Calculated properties

Q: What does DFT (PBE) give for ordered Zr<sub>0.5</sub>Ti<sub>0.5</sub>Se<sub>2</sub> (space group I-4m2, tetragonal)?
A: The density of states within about 0.2 eV of the Fermi level is 0.250 states/eV per atom.

Task: estimate the LAK result for Hf3SnS3Se5 (space group P3m1) (remark: doubtful: it includes the strain energy of another functional's geometry).
Answer: energy of formation -1.30 eV per atom

Q: What does DFT (PBEsol) give for ruthenium platinum nickel germanide (Ru<sub>3</sub>PtNi<sub>3</sub>Ge<sub>4</sub>) (space group P3m1, trigonal) ((0001) in-plane biaxial strain of -2.25%)?
A: The lattice constant a is 3.919 Å, the lattice constant c is 11.15 Å, the density is 10.80 g/cm³, the mean distance to the nearest neighbour is 2.392 Å, the shortest distance from Ge to its first shell of neighbours is 2.265 Å and the longest distance from Ge to its first shell of neighbours is 2.799 Å.

Q: What does DFT (PBEsol) give for GaSeTeTl (space group Cm, monoclinic)?
A: The energy of formation is -0.28 eV per atom.